HSE gives Ag substituting for Mg in MgIn2O4 (space group Imma) (1 in 4) (remark: doubtful: it includes the strain energy of another functional's geometry) an energy of substitution of 6.60 eV.

LDA predicts that Bi substituting for Te in K2HgTe2 (space group Ibam) (1 in 12) (remark: doubtful: it includes the strain energy of another functional's geometry) has an energy of substitution of 1.73 eV.

GGA-PBEsol gives Ge substituting for Sb (site 3 of 3) in InAl5As3Sb3 (space group P3m1) (1 in 9) (remark: doubtful) an energy of substitution of 0.41 eV.

BLYP predicts that Al substituting for Zn (site 2 of 2) in CdHg2Zn2Te5 (space group P1) (1 in 6) (remark: doubtful: it includes the strain energy of another functional's geometry) has an energy of substitution of 0.09 eV.

PET-OMat-S (machine-learned potential) predicts that the point defect Ga_Si (4-fold site) in Sr2Cu4ZnSi3 (space group C222) (1 out of 9) has an energy of substitution of 0.01 eV.

GGA-PBEsol predicts that the point defect Al_In in wurtzite InP (space group P6_3mc) (1 out of 24) has an energy of substitution of -0.67 eV.

SG4 gives the point defect Ga_Ge in Mg2Rh5B2Ge (space group P4/mbm) (1 out of 4) (remark: doubtful: it includes the strain energy of another functional's geometry) an energy of substitution of -0.13 eV.

PET-OMat-S (machine-learned potential) predicts that the point defect Na_Sn (3-fold site) in Sn3O4 (space group P2_1/c) (1 out of 12) (remark: doubtful: it includes the strain energy of another functional's geometry) has an energy of substitution of 0.73 eV.

BEEF-vdW gives the point defect Pb_Al (site 3 of 4) in Al4Hf2ZrC6 (space group R3m) (1 out of 16) (remark: doubtful: it includes the strain energy of another functional's geometry) an energy of substitution of 3.96 eV.

r²SCAN gives the point defect Ge_Sn in Sr2PbO4-type Cd2SnO4 (1 out of 4) an energy of substitution of 0.39 eV.

r²SCAN+SOC predicts that the point defect Pb_Pt in Ru3PtPd2Si3 (space group Pm) (1 out of 4) (remark: doubtful: it includes the strain energy of another functional's geometry) has an energy of substitution of 3.57 eV.

MS1 gives the point defect Pd_Rh in MgRh2Pt (space group P4/mmm) (1 out of 16) (remark: doubtful: it includes the strain energy of another functional's geometry) an energy of substitution of -0.28 eV.

r²SCAN gives the point defect Al_Sc in NaCl-type ScSe (1 out of 16) (remark: doubtful) an energy of substitution of 2.66 eV.

GGA-PBEsol gives Bi substituting for Ca in Sr3CaF8 (space group I4/mmm) (1 in 4) an energy of substitution of 7.59 eV.

GGA-PBEsol predicts that the point defect Si_Al (next to 6 Al, 3 Mo and 3 Nb) in NbMo3Al2C2 (space group P3m1) (1 out of 8) has an energy of substitution of 0.13 eV.

SevenNet-l3i5 (machine-learned potential) predicts that V substituting for Ge in stannite Cu2ZnGeS4 (space group I-42m) (1 in 4) has an energy of substitution of -0.79 eV.

PET-MAD-S 1.6 (machine-learned potential) gives the point defect P_Se (3-fold site) in In3Se4 (space group R-3m) (1 out of 16) (remark: doubtful: it includes the strain energy of another functional's geometry) an energy of substitution of 1.35 eV.

MACE-MPA-0 (machine-learned potential) gives O substituting for N in Ba2NH (space group R3m) (1 in 7) an energy of substitution of -4.04 eV.

PET-OMat-S (machine-learned potential) gives the point defect In_Cd (site 1 of 4) in Cd4Zn3Te7 (space group R3m) (1 out of 12) an energy of substitution of 0.56 eV.

PET-OMAD-S (machine-learned potential) predicts that the point defect Rh_In in α-CuInSe2 (1 out of 8) has an energy of substitution of 1.72 eV.

r²SCAN predicts that the point defect Sc_La in Mg2LaPd2 (space group I4/mmm) (1 out of 5) has an energy of substitution of 1.00 eV.

MACE-MPA-0 (machine-learned potential) gives the point defect Nb_Ti (12-fold site) in Ti2As (space group P31m) (1 out of 18) an energy of substitution of 0.52 eV.

MS-B86bl predicts that the point defect As_S (site 2 of 7) in TiSn3S7Te (space group P3m1) (1 out of 21) (remark: doubtful: it includes the strain energy of another functional's geometry) has an energy of substitution of 1.84 eV.

HSE gives the point defect Cd_Al (site 1 of 3) in FeAl6 (space group Cmcm) (1 out of 24) an energy of substitution of 0.82 eV.